First-principles data

* Ga2CuRu(110) surface [P4/mmm, tetragonal], 8.8 Å film: LDA (VWN) (remark: doubtful: it includes the strain energy of another functional's geometry) surface energy σ 1.5 J/m²
* cesium tribromide(11-20) surface [R-3m, rhombohedral], 16.0 Å film: DFT (PBEsol) electron affinity (EA) 4.3 eV